With r²SCAN, we obtain for a crystal of GeO2 with gallium doping of 10^19.3 per cm³, thermally annealed at 375 °C following 1300 °C growth at anion share 1 under hydrogen at 10^−0.5 bar (remark: hydrogen from H2 or its compound with the anion, whichever gives it the lower chemical potential) a Fermi energy at 300 K of 0.0544 eV, an acceptor depth of 0.112 eV, a log10 of the number of compensating elementary charges per cm³ of 12.71, a log10 of the solubility limit in cm⁻³ of 20.78 and a solute supersaturation Δμ of -0.997 eV.